We ran r2SCAN on Ti2VMo (Fm-3m) and found that its local magnetic moment on Ti is 0.40 μ_B, its local magnetic moment on V is 2.04 μ_B and its local magnetic moment on Mo is -0.22 μ_B.
When Ga2HfBr4Cl2 (C2/m) is calculated with r2SCAN+rVV10, the atomic volume is 29.8 A^3/atom.
When V6Mo5As (Immm) is calculated with r2SCAN, the formation energy per atom is -0.17 eV/atom.
We ran r2SCAN+rVV10 on Au3Sn2Bi2 (C2/m) and found that its electronic density of states N(EF) with SO coupling is 0.27 per eV per atom.